## SrIrPtAl2 in P4/nmm
r²SCAN results
real part of the dielectric function at 633 nm: -6.4
dielectric loss factor ε″ at 633 nm wavelength: 22